When the (1 0 0) facet of tetragonal MnAl$_{3}$ intermetallic (space group P4$_{2}$/mnm, #136) (15.5 Å thick film) is calculated with r²SCAN, the density of states N(E) averaged over approximately E$_{F}$ ± 0.2 eV is 0.253 states/eV per atom, the degree of spin polarisation around E$_{F}$ is 30.63 % and the largest local magnetic moment (spin contribution) is 4.042 μB.
When the (1 1 0) facet of tetragonal Y$_{4}$AgAl$_{3}$ intermetallic (space group P4/mmm, #123) (7.5 Å thick film) is calculated with r²SCAN+SOC, the density of states N(E) averaged over approximately E$_{F}$ ± 0.2 eV is 0.935 states/eV per atom.
When the (1 0 1) facet of tetragonal CaCo$_{2}$Sn$_{2}$ intermetallic (space group I4/mmm, #139) (11.7 Å thick film) is calculated with r²SCAN, the density of states N(E) averaged over approximately E$_{F}$ ± 0.2 eV is 0.789 states/eV per atom.
We ran rev-vdW-DF2 on a freestanding sheet of α-TiCl$_{3}$ (2 ML) and found that its density of states N(E) averaged over approximately E$_{F}$ ± 0.2 eV is 0.689 states/eV per atom, its degree of spin polarisation around E$_{F}$ is 99.91 % and its largest local magnetic moment (spin contribution) is 0.835 μB.
We ran GGA-PBEsol on a (0 1 0)-oriented monoclinic ordered GaP$_{0.5}$Sb$_{0.5}$ surface (space group C2/m, #12) (7.3 Å thick film) (remark: doubtful) and found that its density of states N(E) averaged over approximately E$_{F}$ ± 0.2 eV is 0.378 states/eV per atom.
When a (010) film of Ca3Pd (about 10 Å thick, with Ba for the outermost Ca) is calculated with GGA-PBEsol, the density of states N(E) averaged over approximately E$_{F}$ ± 0.2 eV is 0.830 states/eV per atom.
When tetragonal strontium copper silicide (SrCu$_{2}$Si$_{2}$) (space group I4/mmm, #139) is calculated with HSE, the density of states N(E) averaged over approximately E$_{F}$ ± 0.2 eV is 0.264 states/eV per atom.
When the (1 1 0) facet of orthorhombic Sc$_{3}$Hf$_{4}$Zr$_{4}$ intermetallic (space group Immm, #71) (7.7 Å thick film) is calculated with GGA-PBEsol, the density of states N(E) averaged over approximately E$_{F}$ ± 0.2 eV is 1.579 states/eV per atom.
We ran r²SCAN on the (1 0 0) facet of orthorhombic LaZnAl intermetallic (space group Imm2, #44) (6.9 Å thick film) and found that its density of states N(E) averaged over approximately E$_{F}$ ± 0.2 eV is 0.779 states/eV per atom.
When the (100) surface of Ti2Ta2Zn (space group Fmmm) (5.2 Å film) is calculated with DFT-LDA, the density of states N(E) averaged over approximately E$_{F}$ ± 0.2 eV is 1.291 states/eV per atom.
When the (100) surface of Zr4TiZn (space group Cmmm) (10.8 Å film) is calculated with HSE, the density of states N(E) averaged over approximately E$_{F}$ ± 0.2 eV is 1.026 states/eV per atom.
When the (0 1 0) facet of orthorhombic TiMo intermetallic (space group Pmmn, #59) (11.0 Å thick film) is calculated with r²SCAN, the density of states N(E) averaged over approximately E$_{F}$ ± 0.2 eV is 1.160 states/eV per atom.
We ran GGA-PBEsol on the (11-20) surface of Ru2IrCo (space group P-6m2) (4.0 Å film) and found that its density of states N(E) averaged over approximately E$_{F}$ ± 0.2 eV is 1.546 states/eV per atom, its degree of spin polarisation around E$_{F}$ is -2.06 % and its largest local magnetic moment (spin contribution) is 1.672 μB.
We ran rev-vdW-DF2 on the (11-20) surface of MoRuGe (space group P-6m2) (8.4 Å film) and found that its density of states N(E) averaged over approximately E$_{F}$ ± 0.2 eV is 0.850 states/eV per atom.
We ran BEEF-vdW on a (0 0 1)-oriented orthorhombic Pt$_{3}$Si surface (13.8 Å thick film) and found that its density of states N(E) averaged over approximately E$_{F}$ ± 0.2 eV is 0.441 states/eV per atom.
We ran r²SCAN on the (100) surface of Pt3Pd7 (space group C2/m) (6.9 Å film) (remark: doubtful) and found that its density of states N(E) averaged over approximately E$_{F}$ ± 0.2 eV is 1.806 states/eV per atom.
We ran r²SCAN on monoclinic SrNi$_{2}$In$_{2}$ intermetallic (space group C2/m, #12) and found that its density of states N(E) averaged over approximately E$_{F}$ ± 0.2 eV is 0.635 states/eV per atom.
We ran r²SCAN on the (11$\bar{2}$0) facet of hexagonal RhAl$_{3}$ intermetallic (space group P6$_{3}$/mmc, #194) (10.6 Å thick film) and found that its density of states N(E) averaged over approximately E$_{F}$ ± 0.2 eV is 0.252 states/eV per atom.
We ran HSE on monoclinic Ag$_{5}$Cu$_{3}$ intermetallic (space group C2/m, #12) and found that its density of states N(E) averaged over approximately E$_{F}$ ± 0.2 eV is 0.227 states/eV per atom.
We ran HSE on Hf2Ta2C3 (space group R3m) and found that its density of states N(E) averaged over approximately E$_{F}$ ± 0.2 eV is 0.240 states/eV per atom.
When rhombohedral scandium bismuth selenide (Sc$_{2}$BiSe) (space group R3m, #160) is calculated with GGA-PBEsol, the density of states N(E) averaged over approximately E$_{F}$ ± 0.2 eV is 0.708 states/eV per atom and the average band velocity magnitude at E$_{F}$ is 3.224 10⁵ m/s.
We ran GGA-PBEsol on the (100) surface of Zr2TiGa2 (space group P4/mbm) (10.5 Å film) and found that its density of states N(E) averaged over approximately E$_{F}$ ± 0.2 eV is 1.120 states/eV per atom, its degree of spin polarisation around E$_{F}$ is 7.14 % and its largest local magnetic moment (spin contribution) is 0.853 μB.
We ran r²SCAN+D4 on orthorhombic Ag$_{2}$Cu$_{7}$ intermetallic (space group Immm, #71) and found that its density of states N(E) averaged over approximately E$_{F}$ ± 0.2 eV is 0.270 states/eV per atom.
We ran SCAN+rVV10 on the (10$\bar{1}$0) facet of hexagonal titanium zinc arsenide (Ti$_{6}$ZnAs$_{2}$) (space group P$\bar{6}$2m, #189) (17.8 Å thick film) and found that its density of states N(E) averaged over approximately E$_{F}$ ± 0.2 eV is 0.930 states/eV per atom.
We ran GGA-PBEsol on the (110) surface of Zr4FeGa (space group P4/mcc) (9.1 Å film) and found that its density of states N(E) averaged over approximately E$_{F}$ ± 0.2 eV is 0.994 states/eV per atom.
We ran GGA-PBEsol on tetragonal TaMo$_{6}$ intermetallic (space group I4/mmm, #139) and found that its density of states N(E) averaged over approximately E$_{F}$ ± 0.2 eV is 0.494 states/eV per atom, its G$_{VRH}$ is 124.5 GPa, its Hill-averaged Young's modulus is 323.9 GPa, its elastic constant C$_{11}$ is 487.8 GPa, its elastic constant C$_{12}$ is 164.8 GPa and its elastic constant C$_{13}$ is 164.1 GPa.
When the (100) surface of Sr2CaAu2 (space group P4/mbm) (12.1 Å film) is calculated with HSE, the density of states N(E) averaged over approximately E$_{F}$ ± 0.2 eV is 0.532 states/eV per atom.
When the (10$\bar{1}$0) facet of rhombohedral Mg$_{4}$Pt$_{2}$PdAu intermetallic (space group R$\bar{3}$m, #166) (5.2 Å thick film) is calculated with r²SCAN, the density of states N(E) averaged over approximately E$_{F}$ ± 0.2 eV is 0.317 states/eV per atom.
We ran r²SCAN on tetragonal MnAuAg intermetallic (space group I4mm, #107) and found that its density of states N(E) averaged over approximately E$_{F}$ ± 0.2 eV is 0.295 states/eV per atom, its average band velocity magnitude at E$_{F}$ is 8.620 10⁵ m/s, its degree of spin polarisation around E$_{F}$ is -11.28 % and its largest local magnetic moment (spin contribution) is 4.067 μB.
We ran r²SCAN on the (10$\bar{1}$1) facet of hexagonal HfMn$_{6}$Sn$_{6}$ intermetallic (space group P6/mmm, #191) (4.1 Å thick film) and found that its density of states N(E) averaged over approximately E$_{F}$ ± 0.2 eV is 0.613 states/eV per atom, its degree of spin polarisation around E$_{F}$ is -37.61 % and its largest local magnetic moment (spin contribution) is 4.175 μB.
We ran HISS on tetragonal barium iron silicide (BaFeSi$_{3}$) (space group I4mm, #107) and found that its density of states N(E) averaged over approximately E$_{F}$ ± 0.2 eV is 0.318 states/eV per atom.
When the (100) surface of LaRhNiGa2 (space group P4/nmm) (8.5 Å film) is calculated with r²SCAN, the density of states N(E) averaged over approximately E$_{F}$ ± 0.2 eV is 0.683 states/eV per atom.